{"formula": "TlGeI3", "sg": "R3c", "xc": "r²SCAN", "total magnetic moment per atom [μB per atom]": 0.0}
{"formula": "CuCsCl3", "sg": "C2/c", "xc": "r²SCAN+rVV10", "total magnetic moment per atom [μB per atom]": 0.0}
{"formula": "TlFe3O6", "sg": "P312", "xc": "r²SCAN+U", "heat of formation [eV per atom]": -1.3}
{"formula": "Ni3Te4", "sg": "C2/m", "xc": "r²SCAN", "ρ_calc [g/cc]": 7.99, "formation energy with respect to competing phases [meV per atom]": 31, "E_coh [eV per atom]": 3.48, "total DOS at the Fermi energy [per eV per atom]": 0.54}
{"formula": "AgMnF4", "sg": "P21/c", "xc": "a test of r²SCAN+rVV10's magnetic order (no splitting calculated)", "average altermagnetic splitting ⟨ΔE⟩ from HSE06 [eV]": 0.000}
{"formula": "KHSO4", "sg": "Pna2_1", "xc": "DD-r²SCANH", "energy by which the lowest direct gap exceeds the band gap with the DD-r2SCANH functional [eV]": 0.03}
{"formula": "CsTaTeO6", "sg": "Imma", "xc": "r²SCAN", "shear modulus μ [GPa]": 96, "E-modulus [GPa]": 233}
{"formula": "Li3VO4", "sg": "P-43n", "xc": "r²SCAN+U", "ρ_calc [g/cc]": 2.76}